Crystal; System; Theory; Remark; Result
gas-phase reaction Ca(iPr-amd)2 → Ca(iPr-amd) + iPr-amd; iPr-amd: N,N'-diisopropylacetamidinato; ωB97M-V//PBE0-D3(BJ); not checked against measurements; "bond dissociation enthalpy (BDE) at 298 K 437.1 kJ/mol; Gibbs free energy change of the reaction at 298 K and 1 bar 377 kJ/mol; Gibbs free energy change of the reaction at 500 K and 1 bar 333 kJ/mol; Gibbs free energy change of the reaction at 700 K and 1 bar 289 kJ/mol"
gas-phase dissociation BEtCl2 → BCl2 + C2H5; -; PBE0-D3(BJ)//ωB97X-D3(BJ); not checked against measurements; BDE(0 K) 4.24 eV
the gas-phase insertion SiH(CH3)3 + SiHCl → CH3Si(CH3)2SiH2Cl; -; r2SCAN-D4//ωB97X-D3(BJ); -; reaction enthalpy ΔHr (298 K) -204.7 kJ/mol
methylated silica glass (SiCOH) with equal numbers of methyl groups and Si atoms (simulation cell Si22C22O33H66); reaction Si-O + H2 → Si-H + H-O of one molecule with one Si-O bond, average of 3 typical bonds; r2SCAN on r2SCAN+rVV10 geometries; "barely checked against measurements; the glass is a bond-switching model; probably about 0.2 eV too low, to judge by coupled cluster on molecules"; "relative TS energy ΔETS (w.r.t. the gas-phase reactant and guest-free glass) 2.77 eV; activation energy Ea from the lowest-energy pre-reaction state at the bond 2.63 eV"
OH adsorbed on the Ir (111) facet; -; RPBE//rev-vdW-DF2; the same calculation in rev-vdW-DF2 missed its lab check; formation energy ΔEf with respect to gaseous H2O and H2 0.67 eV
monoclinic hafnia; Cu interstitial, charge 0, spin 1/2, about C1 symmetry, nucleus: O with 4 Hf at 2.12 to 2.30 Å, 2.86 Å from the atom with the most spin; DD-PBE0 on HSE06 geometries; this charge is never the stable one; "¹⁷O Fermi contact term -14.4 MHz; ¹⁷O dipolar hyperfine coupling T (A∥ = a_iso + 2T) -7.67 MHz; ¹⁷O quadrupole coupling constant -0.45 MHz; N↑ − N↓ in the atom's Voronoi cell 0.068 electrons"
a shorted capacitor of polar (Pca21) Hf0.5Zr0.5O2 (001) between W(110) electrodes; 8 cation planes thick, ordered alloy, bcc W strained to fit the film, abrupt single-domain model, polarization counted from cubic fluorite, with Nb in place of all the outermost cations and 1/2 O added for each outermost cation at its top interface; LDA on r2SCAN+rVV10 geometries; not checked against measurements; "up-minus-down polarization difference in n-type SBH, averaged over both electrodes -0.25 eV; ΔE (Pup state minus P_down state) -0.64 J/m²"
amorphous In-Ga-Zn oxide (In:Ga:Zn = 1:3:2); "O atom (neighbours Ga at 1.82 Å (which has 3 O), Ga at 1.87 Å (4 O), Ga at 1.98 Å (4 O); 2.84 Å from the defect) at an O vacancy holding one H (charge +1; as H on metal; the missing O was bonded to 2 Ga and 1 Zn; nearest metals Ga at 2.0 Å, Ga at 2.0 Å, Zn at 2.9 Å, Ga at 3.2 Å and Ga at 3.3 Å)"; LAK on r2SCAN geometries; "such values missed their lab check; a learned potential made the glass"; "electric quadrupole coupling constant C_Q of the O-17 nucleus 4.76 MHz; electric field gradient asymmetry parameter 0.41"
gas-phase dissociation BMe2(AsH3)⁻ (rearranged) → BMe(AsH3) + CH3⁻; -; ωB97M-V//ωB97X-D3(BJ); "not checked against measurements; a ground state's spin is unsure"; energy of dissociation at 0 K 7.01 eV
amorphous In-Ga-Zn-O (In:Ga:Zn = 1:3:6); "O atom (of a hydroxyl; neighbours Zn at 2.08 Å (which has 5 O), Zn at 2.15 Å (5 O), In at 2.32 Å (6 O); H at 0.966 Å; 0.97 Å from the defect) at interstitial H (charge +1; as a hydroxyl; nearest metals Zn at 2.5 Å, Zn at 2.5 Å, Zn at 2.5 Å, In at 2.6 Å and Zn at 3.1 Å), 1 eV broadening, energies calibrated against the measured ZnO peak"; r2SCAN with a full core hole; "not checked against measurements; a learned potential made the glass"; "oxygen K-edge photoabsorption cross section at peak 1 of 3 1.51 Mb; O K-edge absorption cross section at the 2nd of 3 peaks 0.67 Mb; absolute height of the 3rd of 3 oxygen K-edge absorption peaks 0.73 Mb"
gas-phase dissociative ionization e⁻ + Pt(cod) → Pt + cod⁺ + 2 e⁻; cod: 1,5-cyclooctadiene; B2GP-PLYP-D3(BJ)//ωB97X-D3(BJ); "not checked against measurements; a ground state's spin is unsure"; thermodynamic threshold energy at 0 K 11.26 eV
near-interfacial V_O defect containing 2 added H atoms, a-Al2O3 on a-InGaZn4O7; d_int = 0.2 Å (in a-InGaZn4O7, from interface #2); r2SCAN meta-GGA; "one site in one model; shallow levels aren't counted; the passivant doesn't stay bonded at the defect; includes a wider rearrangement of the stack"; "equilibrium charge state for EF = E_VBM of a-InGaZn4O7 4 e; defect charge state with the Fermi level at the conduction band edge of amorphous InGaZn4O7 2 e"
amorphous In-Ga-Zn-O (In:Ga:Zn = 2:1:1); "Ga atom (bonded to 4 O; 3.46 Å from the defect) at interstitial H (charge -1; as H on metal; nearest metals Zn at 1.5 Å, Ga at 2.1 Å, In at 2.6 Å, In at 3.2 Å and Ga at 3.5 Å)"; LAK on r2SCAN geometries; "such values missed their lab check; a learned potential made the glass; usually not the lowest form at this charge"; ⁷¹Ga quadrupole coupling constant (C_Q) 34.4 MHz
AlN (aluminum nitride); Al vacancy defect, charge 0, spin 3/2, about C3v symmetry, nucleus: Al with 4 N at 1.86 to 1.91 Å, 3.13 Å from the atom with the most spin, mean of 3 alike; HSE06 hybrid DFT; the isotropic part lacks core polarization; "²⁷Al isotropic hyperfine coupling constant -6.80 MHz; b(²⁷Al) = (A∥ − A_iso)/2 0.32 MHz"
low-density a-InGaZnO4 (ρ = 4.75 g/cm³); "O atom (neighbours Zn at 1.94 Å (which has 4 O), In at 2.03 Å (5 O), In at 2.08 Å (3 O); 3.32 Å from the defect) at interstitial H (charge -1; as H on metal; nearest metals In at 1.7 Å, Zn at 2.8 Å, Ga at 3.6 Å and Ga at 3.8 Å)"; LAK on r2SCAN geometries; "such values missed their lab check; a learned potential made the glass; usually not the lowest form at this charge"; "electric quadrupole coupling constant C_Q of the O-17 nucleus 4.52 MHz; electric field gradient asymmetry parameter 0.34"
ZrO2 (polar orthorhombic Pca2₁) doped with Pb on 6.25% of the cation sublattice and charge-balanced by vacancies on 3.12% of O sites; unstressed, one Zr30Pb2O62 SQS, uniform polarization inversion, SA-type oxygen displacement across the cation planes, Pbcm structure on the path; DFT (PBEsol); "the same calculation in r2SCAN+rVV10 missed its lab check; real films switch at far lower fields"; "intrinsic coercive field from the maximum slope of the switching path, forward 13.7 MV/cm; homogeneous-switching coercive field from the path's steepest slope, backward 13.7 MV/cm"
CoCp(CO)2 adsorbed on bare Rh(111); associative (non-dissociative) adsorption at 1.01 nm⁻²; rev-vdW-DF2; at best metastable, as a reacted form is lower in r2SCAN+rVV10; closest bonding distance of adsorbate C to surface Rh 1.93 Å
the gas-phase dissociative ionization e⁻ + acnac → CH3C(O)CHC(CH3)N⁺ (rearranged) + CH3 + 2 e⁻; parent molecule: the neutral radical of the 4-methylamino-3-penten-2-onato ligand; PBE0-D3(BJ)//ωB97X-D3(BJ); not checked against measurements; thermodynamic threshold energy at 0 K 8.69 eV
the gas-phase dissociation Si(O)MeCl → SiMeCl + O; -; B2GP-PLYP-D3(BJ)//ωB97X-D3(BJ); not checked against measurements; BDE(0 K) 6.15 eV
Al(CH3)3 adsorbed on the Al-terminated Al3Ti(110) surface; -; r2SCAN+rVV10//rev-vdW-DF2; "the same calculation in rev-vdW-DF2 missed its lab check; some starts fell apart, so it may be short-lived"; "E_ads (negative if bound) -1.12 eV; formation energy E_f with respect to solid aluminum and gaseous CH4 and H2 1.05 eV"
wurtzite AlN with Ca on 12.5% of the cation sites and Ge on 12.5% of the cation sites; stress-free, one quasi-random Al36Ca6Ge6N48 cell; r2SCAN+rVV10; -; "average effective coordination number of N 3.6; average bond length of N 1.901 Å"
c-boron nitride; N-site H, q = +2, defect density 1×10²⁰ cm⁻³, without phonon-carrier scattering; r2SCAN + T-matrix and Boltzmann transport; "this method missed its lab check on dopants that give free carriers; the defect's scattering is probably a little low"; "decrease in the lattice contribution to the thermal conductivity at 300 K 57 %; defect contribution to the thermal resistivity at 300 K 1.6 m K/kW"
silicon vacancy near the interface between SiO2 and Si(001) in model 3; 4.8 Å deep on the Si side of interface 2, 4 Si bonds at the site; HSE06 hybrid DFT; "one site in one model; the defect moves or rebonds away from this site; the carrier is trapped on other atoms nearby"; "total spin magnetization in charge state -2 0.00 μB; shortest Si-Si distance across the vacancy in charge state -2 2.40 Å"
transition state for the gas-phase ligand-exchange reaction VOCl3 + BH3 → VH(O)Cl2 + BH2Cl; singlet channel, step 1 out of 2; ωB97X-D3(BJ); -; "V-Cl internuclear distance for the bond broken in going from reactants to products 2.25 Å; MBO of the V–Cl bond that breaks in the reaction 0.76; B-H internuclear distance for the bond broken in going from reactants to products 1.24 Å; MBO of the B–H bond that breaks in the reaction 0.68; V–H separation for the bond created by the reaction 1.99 Å; MBO(V–H) for the bond formed during the reaction 0.27"
low quartz (silica); Al–vacancy complex (Al_Si–Vac_O), charge +1, C1 symmetry, atom: the defect's Al, with 3 O as neighbours; PBEsol at r2SCAN's lattice; -; Einstein wavenumber ν̃_E in the stiffest direction with the remaining atoms held fixed 667 cm⁻¹
AlSb (aluminum antimonide); Sb-site Te; HSE06 hybrid DFT; -; "nearest-neighbor Te-Al distance (charge state -1) 2.69 Å; magnitude of the Te displacement from its lattice site for defect charge -1 0.23 Å"
H/Ge(110); "reaction BCl3(g) + H* → BCl2* + HCl(g) (exchange with a surface group; the two bonds swap partners) at a surface Ge atom, lateral cell area of 1.36 nm²"; r2SCAN+rVV10; not checked against measurements; "E_ads before reaction (negative = bound) -0.28 eV; reaction energy ΔE, separated reactants → separated products 0.73 eV; energy of reaction from isolated reactants to adsorbed products, before any product desorbs 0.58 eV; desorption energy of the volatile product 0.14 eV"
elementary step AlF2I* → AlFI* + F* on the Al-terminated (110) surface of γ-TiAl; -; rev-vdW-DF2; -; "TS Al···F distance (bond cleavage) 3.25 Å; imaginary frequency of the transition state (magnitude, rigid slab) 116 cm⁻¹; Q_ads^TS (Bader, net) -1.68 e; zero-point energy correction to the forward activation energy -0.02 eV"
bare Cu(111); Hf atom (bonded to 4 I, and to 4 Cu of the surface) of intact adsorbed HfI4, coverage 1.14 per nm²; PBEsol ΔSCF on r2SCAN+rVV10 geometries; "its lab check passed, but had no case like this; its calibration, in a metal, may not carry over; less sure for a transition metal in a compound"; Fermi-referenced Hf 4f7/2 XPS binding energy calibrated to a single measured peak 15.64 eV
L10 MgIn; after r2SCAN structural relaxation; PBEsol + Boltzmann transport with a constant relaxation time; "the same calculation in r2SCAN missed its lab check on Hall coefficients for a constant mean free path; the mean Hall coefficient's sign depends on the scattering that is assumed"; "normal Hall coefficient at 295 K (low field along a, negative for n-type conduction) -0.280 ×10⁻¹⁰ m³/C; ordinary Hall resistivity per unit field ρH/B at 295 K for weak B along c (negative for electron-like conduction) -0.062 ×10⁻¹⁰ m³/C; directionally averaged low-field Hall coefficient R0 at T = 295 K -0.207 ×10⁻¹⁰ m³/C"
aqueous [Cr(C3H4N2)(OH)(H2O)4]²⁺; "octahedral, quartet, ligand bound by 1 ring N, protonated at ring N; ligand, in any protonation state: imidazole"; ωB97M-V/SMD//B3LYP-D4 with no outer waters; -; "Cr IAO atomic charge 1.53 e; intrinsic atomic orbital charge on the imidazole ligand 0.29 e; mean IAO partial charge on the H₂O ligands 0.18 e; intrinsic atomic orbital (IAO) charge of the hydroxo ligand -0.55 e; intrinsic atomic orbital (IAO) charge of the most positive hydrogen 0.447 e; atomic spin population of chromium 2.92"
isolated neutral Li–Ti diatomic system; classical trajectories on the repulsive branch of the lowest potential curve found, at the stated c.m. energy; scalar-relativistic PBE0; not checked against measurements; "transport cross section at 100 eV 1.60 Å²; transport cross section at 300 eV 0.750 Å²; transport cross section at 1000 eV 0.293 Å²; transport cross section at 3000 eV 0.103 Å²"